Calculated properties

Ag2CaSiS4 (space group Pmn21) (+1.5% biaxial strain in the (001) plane) was studied in DFT-r2SCAN, where its cell length a equals 8.653 Å, its unit-cell edge length b equals 6.829 Å, its lattice parameter c equals 6.327 Å, its D_calc equals 3.661 g/cm³, its avg. NN distance r_NN equals 2.307 Å and its shortest S–X distance (X in the first shell) equals 2.127 Å.